Within HSE, Ta₆C₃N [R3, No. 146] (remark: doubtful: it includes the strain energy of another functional's geometry) is found to have a formation energy from the elements of -0.81 eV/atom.

magnesium tantalum oxide (Mg₂Ta₂O₇) [C2/m, No. 12] was studied in GGA-PBEsol, where its calculated electronic band gap equals 3.91 eV.

Within HSE, In₂GaP₂Sb [P3m1, No. 156] is found to have an atomic volume of 26.8 Å³ per atom.

Within GGA-PBEsol, Ba₂InPO₆ [Fm3̄m, No. 225] (+0.75% isotropic strain within the (001) plane) (remark: without LO-TO splitting) is found to have a highest-frequency Γ mode without LO–TO splitting of 729 1/cm.